[r²SCAN-D4//ωB97X-D3(BJ)] gas-phase dissociative electron attachment e⁻ + ZnMe(SMe) → Zn(SMe)⁻ + CH3 (remark: not checked against measurements): thermochemical threshold E_th(0 K) = 1.33 eV
[transition-state theory on r²SCAN+rVV10] otherwise hydrogen-terminated Si(001) 2x1 surface, reaction SiCl3* + H* → SiCl2* + HCl(g) (elimination from an adsorbed fragment; the group's Cl leaves with the other site's H, and its Si atom bonds to that site) at the two atoms of one dimer (Ge-SiCl3 and Ge-H), 2.36 nm² simulation cell (remark: not checked against measurements): common logarithm of the reaction rate constant over the barrier (s⁻¹) at T = 400 °C = -7.3, common logarithm of the reaction rate constant over the barrier (s⁻¹) at T = 600 °C = -2.3, common logarithm of the reaction rate constant over the barrier (s⁻¹) at T = 800 °C = 0.8, common logarithm of the reaction rate constant over the barrier (s⁻¹) at T = 1000 °C = 2.9